Q: What does MACE-MPA-0 (machine-learned potential) give for HfTa2C2Si [No. 156]?
A: The formation energy is -0.61 eV per atom.

Task: estimate the r2SCAN meta-GGA result for Ti3Co3Ge2Si [P-6] (remark: doubtful: it includes the strain energy of another functional's geometry).
Answer: formation energy -0.61 eV per atom

Q: What does DFT (PBE) give for SrCaMn2O5 [No. 47] (remark: doubtful: it includes the strain energy of another functional's geometry)?
A: The formation energy is -2.15 eV per atom.

Task: estimate the DFT (PBEsol) result for Hf3ZrO8 [No. 115].
Answer: formation energy -3.58 eV per atom

Q: What does DFT (PBEsol) give for Ga8P3As3Sb2 [No. 6]?
A: The formation energy is -0.25 eV per atom.

Q: What does PET-OMAD-S (machine-learned potential) give for CdBe3Se2Te2 [No. 6]?
A: The formation energy is -0.49 eV per atom.

Q: What does PBE+D3(BJ) give for NbMoSe2Te2 [No. 187]?
A: The formation energy is -0.49 eV per atom.

Task: estimate the DFT (PBEsol) result for Al2PSb [No. 160].
Answer: formation energy -0.26 eV per atom